Simulation summary

PBEsol gives Ba₂Sr₂CaO₅ in Cm (remark: doubtful: the cell and its end members may not have kept one structure) an E_mix (ref. Sr₄CaO₅ and Ba₄CaO₅, both I4/m) of 20.81 meV atom⁻¹.

PBEsol gives Ti2PdZn in I4/mmm an E_form of -0.37 eV atom⁻¹.

evGW0@r²SCAN predicts that ordered Sc₀.₅Ga₀.₅N in R-3m has a calculated electronic band gap of 2.77 eV.

LDA predicts that La2Hf2O5Se2 in I4/mmm has an average volume per atom of 17.7 Å3/atom.

r2SCAN gives Ga₃AlP₃Sb in Amm2 (in the Ga₃AlP₃As lattice) a calculated Eg^dir of 0.676 eV.

HSE06 predicts that NaCl-type strontium oxide has a calculated Eg^dir of 4.863 eV. As measured, it has a smallest direct gap of 5.79 eV (NaCl type, single crystal, 2 K, direct gap at X point).

r2SCAN predicts that Cd3PBrI2 in Pm (+1.5% uniaxial strain along [010]) has an a-axis lattice constant of 7.197 Å, a unit-cell parameter b of 4.502 Å, a lattice parameter c of 7.706 Å, a ρ of 4.669 g/cc, an average distance from each atom to its closest neighbor of 2.643 Å and a distance from bromine to the closest atom in its first coordination shell of 2.809 Å.

r2SCAN predicts that Ga₅N₄As in I-4m2 (in the Al₅N₄As lattice) has a lowest zone-center optical phonon frequency (negative if imaginary) of 68.90 1/cm.

MS-PBEl predicts that LaPdInGa₂ in F222 has an average volume per atom of 20.9 Å3/atom.

PBEsol gives LiHg₂BSe₄ in I-4 an E_form of -0.37 eV atom⁻¹.

r2SCAN predicts that SrPd₂SnP in I4mm has a calculated electronic band gap of 0.00 eV.

LDA gives AuCd-type MoPt an average volume per atom of 14.6 Å3/atom.

PBEsol gives CaMgLa2 in Pmm2 a Poisson's ratio from the Hill-averaged bulk and shear moduli of 0.286, a longitudinal sound velocity vl (polycrystalline) of 3.108 km s⁻¹, a transverse elastic wave velocity in the polycrystal of 1.702 km s⁻¹ and a Debye temperature ΘD from the average sound velocity of 177.5 K.

HSE06 gives zinc aluminate spinel in Fd-3m ((001) plane strained biaxially by -1.5%, remaining dimensions unchanged) a calculated electronic band gap of 6.24 eV.

MACE-MPA-0+D3(BJ) (machine-learned potential) gives calcium thioaluminate in I422 a lowest zone-center optical phonon frequency (negative if imaginary) of 79.56 1/cm.

r2SCAN predicts that SrCdS₂O₈ in R-3 (remark: without LO-TO splitting) has a top zone-centre optical mode of 1172 1/cm.